Simulation summary

According to PW91, the ordered In0.5Ga0.5Bi(001) surface in P42/nmc, #137 (4.9 Å thin film) (remark: doubtful: it includes the strain energy of another functional's geometry) has a surface formation energy of 0.22 J m-2.